First-principles data

compound, symmetry, system, method, result, experimental value
Mg2Zn3Se2Te3, "R3m, No. 160", -, PET-OMAD-S (machine-learned potential), cell volume per atom 27.4 Å³ per atom, -
Al4PAsSb2, "Cm, No. 8", under biaxial strain of -1% in the (100) plane, HSE06@PBE, calculated lowest direct bandgap 1.112 eV, -
Ga2AlAs3, "Imm2, No. 44", under biaxial strain of -1.6% in the (001) plane, CHGNet 0.3.0 (machine-learned potential), lowest optical phonon frequency at Γ (imaginary shown as negative) -54.29 cm-1, -
BaGe, "Cmcm, No. 63", -2% [100] uniaxial strain, PET-MAD-S 1.6 (machine-learned potential), total energy per atom referenced to zero strain 2.859 meV per atom; axial stress under uniaxial loading (tensile positive) -1.298 GPa, -
γ-Si3N4, Fd-3m, -, GGA-PBEsol, a 7.740 Å; D_calc 4.019 g/cm3; nearest-neighbor distance averaged over all atoms 1.805 Å; shortest N nearest-neighbour distance 1.775 Å; longest N bond length in the first coordination shell 1.879 Å, "a = 7.738 Å (spinel-type high-pressure modification), density = 4 g/cm³ (γ)"
ErYGaCd, "F-43m, No. 216", -, PET-OMat-S (machine-learned potential), Voigt–Reuss–Hill shear modulus 29.12 GPa; Hill-averaged Young's modulus 75.38 GPa; elastic constant C11 79.54 GPa; elastic constant C12 51.87 GPa; elastic constant C44 47.68 GPa; polycrystalline Poisson's ratio ν (Hill average) 0.294, -
BiSbSeTe2, "Cm, No. 8", under biaxial strain of -1% in the (001) plane, r2SCAN0, calculated energy gap 1.11 eV, -
In4P3As, "R-3m, No. 166", under biaxial strain of -0.8% in the (10-10) plane, MACE-MPA-0 (machine-learned potential), total energy per atom referenced to zero strain 1.026 meV per atom; mean biaxial stress (tension positive) -0.957 GPa, -